1. triclinic C₆H₁₂Se₂ (space group P-1): TASK (remark: doubtful) electron effective mass m* 3.42 mₑ
2. monoclinic BrN₃Pb (space group P2₁/m): PBEsol electron effective mass m* 0.95 mₑ
3. α-N (space group Pa-3), [110] axis strained uniaxially by -3.6%: rev-vdW-DF2 electron effective mass m* 1.70 mₑ
4. Mg3In2O6 (space group R3m): AM05 electron effective mass m* 0.30 mₑ
5. Sr2V2O7 (space group C2/m): r²SCAN (remark: doubtful) electron effective mass m* 2.36 mₑ
6. hexagonal Cl₂ILi (space group P6₃/mmc), at 0.5 GPa: r²SCAN electron effective mass m* 0.54 mₑ
7. triclinic NO₂ (space group P-1), at 4.5 GPa: r2SCAN+D3(BJ) (remark: doubtful) electron effective mass m* 2.41 mₑ
8. K2CdGeSe4 (space group I-4): LAK electron effective mass m* 0.30 mₑ
9. monoclinic MnO₄Ti (space group P2₁/c): PBEsol electron effective mass m* 0.60 mₑ
10. triclinic C₁₆H₁₀ZnN₄O₂ (space group P-1), at 1 GPa: r2SCAN+D3(BJ) (remark: doubtful) electron effective mass m* 7.03 mₑ
11. trigonal HfMo₂Se₈ (space group P-3m1): r2SCAN+D3(BJ) (remark: doubtful) electron effective mass m* 0.76 mₑ
12. monoclinic Ba₂BiLuO₆ (space group C2/m): SCAN electron effective mass m* 0.35 mₑ